Calculated properties

Experiment gives AlP (F-43m) a band gap of 2.45 eV (300 K, indirect).
Q: What does HSE06@PBE give for wurtzite aluminium phosphide?
A: The calculated band-gap energy is 2.67 eV.

Task: estimate the TPSS result for a 2D sheet of antimonselite (antimony triselenide) (2 layers).
Answer: electron band mass 0.20 m0

Q: What does MACE-MPA-0+D3(BJ) (machine-learned potential) give for ordered Hf$_{0.5}$Zr$_{0.5}$GeO$_{4}$ (I-4)?
A: The bulk modulus is 220 GPa.

Task: estimate the GGA-PBEsol result for a V$_{P}^{0}$ center (site 5 of 6) in AlGa$_{2}$In$_{3}$P$_{6}$ (P3m1) (36-atom cell) (remark: doubtful: the moment doesn't fit the electron count, so bands are partly filled on this k-mesh).
Answer: total magnetization of the cell 0.873 μ_B and maximum local spin moment 0.094 μ_B

Task: estimate the HSE06@PBE result for zirconium orthosilicate (110) (F-43m) (11.7 Å film).
Answer: calculated E$_{g}$ (direct) 2.901 eV

Task: estimate the PBE0@PBE result for a 2D sheet of 1T-hafnium disulphide (P-3m1) (2 layers).
Answer: VBM depth below vacuum 7.21 eV

Q: What does r²SCAN give for TiAg$_{2}$KCsTe$_{4}$ (Pma2)?
A: The average distance from K to its 18 nearest neighbors is 4.216 Å.

Task: estimate the GGA-PBE result for a Sn$_{Se}^{0}$ center in SnTiS$_{3}$Se (Ima2) (24-atom cell).
Answer: electronic DOS in a window of about ±0.4 eV centered on the Fermi energy 0.319 states/eV per atom